Computed values

Task: estimate the r2SCAN+rVV10 result for the reaction O-H* + MoCl5 → O-MoCl4* + HCl at a full inhibitor layer of acetylacetone (enol) (bound by Hacac + OH* → C5H7O2* + H2O; 3.3 per nm²) on a-HfO$_2$ slab with 6.7 surface OH per nm² (lateral cell area: 1.19 nm²) (remark: not checked against measurements; a product has no bond to the surface, and might desorb; a surface atom is drawn up, over an unknown barrier; one patch of a glass that a learned potential made).
Answer: ΔE$_{rxn}$ (separated reactants → adsorbed products) -1.07 eV and overall reaction energy, separated reactants to separated products -0.82 eV